First-principles data

monoclinic Rb2NaTlI4 (#10)
functional: r²SCAN
remark: without LO-TO splitting
top optical phonon: 109 cm⁻¹

Ti3AuN (Pm-3m), +3% biaxial strain in the (001) plane
functional: HSE06
remark: without LO-TO splitting
top optical phonon: 713 cm⁻¹

BaGaAlSe4 (P4/nbm), -0.75% biaxial strain in the (001) plane
functional: HSE06
remark: without LO-TO splitting
top optical phonon: 402 cm⁻¹

cubic CsK2P (#225), at the lattice parameters of RbK2P
functional: r²SCAN
remark: without LO-TO splitting
top optical phonon: 141 cm⁻¹

monoclinic GeBiTe2Se (#5), biaxially strained by +1% in the (001) plane
functional: HSE06+D3(BJ)
remark: without LO-TO splitting
top optical phonon: 312 cm⁻¹

cubic Sr6SnO8 (#225)
functional: rigid-ion Morse (force field)
remark: without LO-TO splitting
top optical phonon: 614 cm⁻¹

trigonal Y3HfAl8 (#156)
functional: MACE-MPA-0 (machine-learned potential)
remark: without LO-TO splitting
top optical phonon: 362 cm⁻¹

tetragonal Rb2MnCl5Br (#107)
functional: SevenNet-l3i5 (machine-learned potential)
remark: without LO-TO splitting
top optical phonon: 338 cm⁻¹